| Crystal | Space group | Method | Width of the hyperbolic region [eV] | Average interband ε₂ between 800 and 2500 nm |
|---|---|---|---|---|
| La5PtSe4 | I4/mmm | r2SCAN+rVV10 | 0.00 | 19 |
| Sr5In4Sn | P4/mmm | r2SCAN | 0.00 | 23 |
| Pt-Cu-Ga compound Pt₂CuGa₃ | R3̄c, #167 | r2SCAN | 0.00 | 31 |
| CaIrGe2Si | I4mm | r2SCAN | 0.00 | 38 |
| Cu-Au-Al compound Cu₂Au₇Al₂ | Immm, #71 | r2SCAN | 0.00 | 40 |
| calcium gold silicide (Ca₃Au₇Si₂) | P2/m, #10 | r2SCAN | 0.00 | 24 |
| barium rhodium silicide (BaRh₃Si₂) | P6/mmm, #191 | r2SCAN | 0.00 | 24 |
| strontium palladium silicide (SrPd₃Si₂) | P6/mmm, #191 | r2SCAN | 0.00 | 29 |
| Sr₆P₂ON | C2/m, #12 | r2SCAN+rVV10 | 0.00 | 3.5 |
| LaNiZn | Pnma | r2SCAN | 0.00 | 40 |
| Sc-Mg-Cu compound Sc₃MgCu₂ | P4/mmm, #123 | r2SCAN | 0.00 | 30 |
| La-Rh-Zn compound La₃Rh₇Zn₂ | R3̄m, #166 | r2SCAN | 0.00 | 58 |
| Zr-In compound Zr₄In₃ | P6/mmm, #191 | r2SCAN | 0.00 | 39 |
| La-Mg-Al compound LaMgAl | Imma, #74 | r2SCAN | 0.00 | 44 |
| yttrium platinum boride (Y₂Pt₈B) | Amm2, #38 | r2SCAN | 0.00 | 47 |
| yttrium silver silicide (Y₂Ag₃Si) | Fmmm, #69 | r2SCAN | 0.00 | 40 |
| Ca-Ga compound Ca₃Ga₄ | Immm, #71 | r2SCAN | 0.00 | 19 |
| Ba2AuZn3Ga4 | P-4m2 | r2SCAN | 0.00 | 29 |
| Mg-Pd-In compound MgPd₂In₂ | P4/mbm, #127 | r2SCAN | 0.00 | 22 |
| Ca-Cu-Ga compound Ca₂Cu₃Ga₄ | Fmmm, #69 | r2SCAN | 0.00 | 50 |
| nickel arsenide (Ni₄As) | I4/m, #87 | r2SCAN | 0.00 | 39 |
| nickel rhodium oxide (NiRhO₄) | P2/m, #10 | r2SCAN+U | 0.00 | 20 |
| Ba-Pd-Ga compound Ba₃Pd₃Ga₈ | Immm, #71 | r2SCAN | 0.00 | 28 |
| Cu-Pt-Ga compound Cu₂PtGa | Pmmn, #59 | r2SCAN | 0.00 | 32 |
| KLi6RhO6 | R-3m | r2SCAN | 0.08 | 0.53 |
| Sr-Pt-In-Sn compound SrPt₂InSn | P4/nmm, #129 | r2SCAN | 0.00 | 35 |
| Mg4Au3Zn | P4/mmm | r2SCAN | 0.00 | 42 |
| Ca2ScMgO | P4/mmm | r2SCAN | 0.00 | 21 |
| Y-Pt-Sn compound YPt₂Sn | P6₃/mmc, #194 | r2SCAN | 0.00 | 27 |
| La-Y-Al compound LaYAl₆ | R3m, #160 | r2SCAN | 0.00 | 39 |
| Rh4Zn3Al | P4/mmm | r2SCAN | 0.00 | 16 |
| ordered ScIrGa₀.₅Al₁.₅ | Cm, #8 | r2SCAN | 0.00 | 33 |